Calculated properties

Formula  System  Theory  Remark  Result
oxidative attack of HO2⁻ on the Si–Si bond of the Si(SiH3)F2–SiH3 cluster model of Si in water  stepwise oxidation mechanism, +1 explicit H2O, 1 M etchant  r²SCAN-D4/SMD//B3LYP-D4  this method missed its lab check; with so few waters the separated reactants lie too high, so the etchant seems too reactive  Gibbs energy of the fourth transition state relative to the separated reactants (2 Si-O bonds form, Si-Si breaks, O-O breaks and H transfer, 25 °C) -69.8 kJ/mol; Gibbs energy ΔG of the post-reactive complex relative to the reactants at infinite separation (25 °C) -600.8 kJ/mol
Si-N bond-breaking reaction in wet etching of silicon nitride by aqueous F⁻ (cluster model SiF3-N(SiH3)2)  6 added explicit waters, c(etchant) = 1 mol/L, along the associative path  ωB97M-V/SMD//B3LYP-D4  this method missed its lab check  G(TS4) − G(separated reactants) for Si-N cleavage at 25 °C -38.7 kJ/mol; Gibbs energy ΔG of the post-reactive complex relative to the reactants at infinite separation (25 °C) -62.7 kJ/mol
aqueous cleavage of the Si-N bond of Si(SiH3)2(NH2)-NHSiH3 (a cluster model of silicon-rich nitride) by water (helped by H3PO4)  3 added explicit waters, c(etchant) = 1 mol/L, along the associative path  PBE0-D3(BJ)/SMD//B3LYP-D4  this method missed its lab check; in ωB97M-V/SMD it lies below a neighboring minimum, so is no barrier from that side  relative Gibbs energy of TS4 (hydrogen transfer, 25 °C, separated reactants taken as zero) -5.9 kJ/mol